Simulation summary

Formula, Case, Functional, Remark, Reaction energy (from the separated reactants to the adsorbed products) [eV]
bare (0001) face of ruthenium, "reaction Ru(dmpd)2 → C14H21Ru* + H* (by C-H scission; Ru(dmpd)2 = bis(2,4-dimethylpentadienyl)ruthenium) at a full inhibitor layer of bis(dimethylamino)dimethylsilane (bound by SiMe2(NMe2)2 → SiC6H17N2* + ½ H2; 1.9 per nm²), less one molecule per cell,, 1.57 nm² surface unit cell", optB88-vdW//r2SCAN+rVV10, "not checked against measurements; a spectator ligand has slipped on or left its metal; the inhibitors move aside, over an unknown barrier", -0.72